Calculated properties

* ordered Ga₀.₄Al₀.₆P₀.₂Sb₀.₆As₀.₂ (C2, #5): HSE03 (remark: doubtful: it includes the strain energy of another functional's geometry) E_mix (ref. Ga₂Al₃PAs₄ and Ga₂Al₃PSb₄, both Imm2) 11.07 meV per atom